First-principles data

At the r2SCAN+D4 level, orthorhombic C₂SbH₇ (Pmn2₁, #31) shows a lattice energy (E_latt) of 34.3 kJ/mol.